Simulation summary

| Formula | Space group | Theory | Remark | ΔH_mix relative to Ca6Zn5Sn (Immm) and Li6Zn5Sn (Immm) [meV/atom] |
|---|---|---|---|---|
| Li3Ca3Zn5Sn | Imm2 | HSE06 | doubtful: the cell and its end members may not have kept one structure | 62.51 |